Calculated properties

At the HSE06 level, a (010)-oriented surface of IrPdSi2 in P21/m, No. 11 (thickness t = 10.5 Å) shows a work function of 4.76 eV.
At the HSE06 level, the (100) surface of MgPd5Zn2 in I4/mmm (8.2 Å film) shows a work function of 4.35 eV.
At the r²SCAN level, a (110) film of AuAg6Zn2 (about 11 Å thick (on the ordered crystal's own axes)) shows a work function of 4.14 eV.
According to r²SCAN, a (11-20)-oriented surface of RuRh2 in P-3m1, No. 164 (thickness t = 5.3 Å) has a work function of 4.69 eV.
At the HISS level, the (100) surface of Hf2Cu2Ga in P4/mbm (13.0 Å film) shows a work function of 3.49 eV.
According to PBEsol, a film with its surfaces parallel to the (101) planes of Sc3PdGa2 (parent-cubic {310} orientation, thickness of about 9 Å, with replacement of the outermost gallium by lead) has a work function of 3.62 eV.
According to optB88-vdW, a (100)-oriented surface of Ni6SnTe2 in I4mm, No. 107 (thickness t = 7.5 Å) has a work function of 4.71 eV.
According to PBEsol, a film with its surfaces parallel to the (001) planes of TbScGe (film thickness ~8 Å) has a work function of 2.43 eV.
According to HSE06, a (100)-oriented surface of Y5SnSe4 in I4/m, No. 87 (thickness t = 9.2 Å) has a work function of 2.84 eV.
At the PBEsol level, the (110) surface of Y8FeGa2 in C2/m (4.8 Å film) shows a work function of 3.02 eV.
At the r2SCAN+D3(BJ)-ATM level, the (100) surface of HfRuSi in Pnma (9.5 Å film) shows a work function of 4.79 eV.
At the PBEsol level, a film with its surfaces parallel to the (001) planes of NiBiSe (~9 Å thick, outermost Bi replaced by As) shows a work function of 4.74 eV.